Simulation summary

Q: What does PBEsol ΔSCF on r2SCAN+rVV10 geometries give for a surface Cu atom (bonded to 9 Cu, and to W of the adsorbate; 0.3 Å below the adsorbate-free surface's top heavy atom) beside the adsorbed product of the step WCl5 → WCl4* + Cl* on bare Cu(100) (coverage 0.99 per nm²) (remark: its lab check passed, but had no case like this; may be in another magnetic state; the product may have lower forms)?
A: The Cu 2p3/2 core-level binding energy (CLBE, Fermi-level reference, aligned to one measured peak) is 933.02 eV and the Cu 2p3/2 BE shift from the substrate signal is 0.21 eV.

Task: estimate the HSE06 ΔSCF on r2SCAN+rVV10 geometries result for a surface Cu atom (bonded to H and O; 1.1 Å below the adsorbate-free surface's top heavy atom; one of 3 alike) beside reacted trisilylamine (split into H8NSi3 (on Cu and O) and H (on Cu)) on bare, unpassivated (111) Cu₂O (surface concentration Γ = 0.81 nm⁻²) (remark: its lab check passed, but had no case like this; another termination may be more stable; the surface is metastable, as it has a lower form; its calibration, in a metal, may not carry over; other products may be lower; less sure for a transition metal in a compound).
Answer: Cu 2p3/2 binding energy (referenced to the vacuum level of the adsorbate-free surface, calibrated to one measured line) 938.13 eV

Q: What does PBEsol ΔSCF on r2SCAN+rVV10 geometries give for a Cu atom (in C5H7CuO2; bonded to 2 O, and to 2 Si of the surface) of the adsorbed product of the step Si-H* + Cu(acac)2 → Si-Cu(acac)* + Hacac on Si(100)-(2×1) with two H atoms per dimer, one at each end (surface concentration Γ = 0.85 nm⁻²) (remark: its lab check passed, but had no case like this; its calibration, in a metal, may not carry over; the product may have lower forms; less sure for a transition metal in a compound)?
A: The Cu 2p3/2 binding energy (referenced to the vacuum level of the adsorbate-free surface, calibrated to one measured line) is 937.43 eV.